{"compound": "Pca2_1 Hf0.5Zr0.5O2 (110) slab in vacuum (8 cation layers)", "system": "polar axis along c, alternating Hf and Zr planes, 5 H2O adsorbed per 37 Å² surface cell on each side", "method": "r2SCAN+rVV10", "remark": "not checked against measurements; some molecules are loosely bound and turn easily; sensitive to the arrangement of H; the k-mesh can miss a band edge", "ionization energy averaged over both surfaces [eV]": 5.81, "χ (mean of both faces) [eV]": 1.09, "theoretical E_gap (counting any surface states) [eV]": 4.7}
{"compound": "Pca2_1 HfO2 (101) slab in vacuum (6 cation layers)", "system": "polar along c, both faces bare", "method": "r2SCAN+rVV10", "remark": "the same calculation in HSE06 missed its lab check; it may have no barrier to the lower form; only metastable; the k-mesh can miss a band edge", "ionization energy (IE) from the bulk VBM at the face with positive polarization charge [eV]": 5.69, "bulk-referenced ionization potential of the negatively polarized surface [eV]": 7.78}
{"compound": "unsupported 6-cation-layer ZrO2 (001) slab cleaved from the monoclinic P21/c phase", "system": "replacement of 3 O by 2 N at an areal density of 1 per 27 Å² on each face", "method": "one-shot HSE06 on r2SCAN+rVV10 orbitals and geometries", "remark": "this method missed its lab check; the k-mesh can miss a band edge", "bulk-referenced ionization potential (average of the two surfaces) [eV]": 8.63}
{"compound": "a free-standing (001) film of 6 cation layers cut from anatase (I41/amd) TiO2", "system": "2×2 cell, with 1 H2O taken up on each face per 57 Å² cell", "method": "one-shot HSE06 on r2SCAN+rVV10 orbitals and geometries", "remark": "this method missed its lab check; sensitive to the arrangement of H; the k-mesh can miss a band edge", "bulk-referenced ionization potential (average of the two surfaces) [eV]": 7.78}